Compound & System & Theory & Remark & Energy of molecular adsorption, with negative values meaning bound [eV] \\
\hline
amorphous SiO2 with 4.1 OH per nm², carrying the product of O-H* + Mo(C6H6)2 → O-Mo(C6H6)(C6H6·H)* & H2 adsorbed, surface cell area 1.45 nm² & optB88-vdW//r²SCAN+rVV10 & not checked against measurements; one patch of a glass that a learned potential made; the precursor's own reaction is doubtful; the slab has a lower form & -0.11 \\